With r2SCAN+rVV10, we obtain for a surface Si atom (bonded to Si and 4 Ti, and to Ti of the adsorbate; 0.2 Å below the adsorbate-free surface's top heavy atom; one of 2 alike) beside reacted TiCl4 (split into Cl3Ti (on Si and Ti) and Cl (on Ti)) on pristine (001) facet of C54-type TiSi<sub>2</sub> (θ = 0.64 nm⁻²) (remark: the thin slab distorts; the surface is metastable, as it has a lower form; other products may be lower) a bond distance R(Si–Si) of 2.41 Å, a length of the shortest silicon–titanium bond of 2.47 Å, a longest Si–Ti bond of 2.78 Å and a surface–adsorbate Si–Ti bond length of 2.38 Å.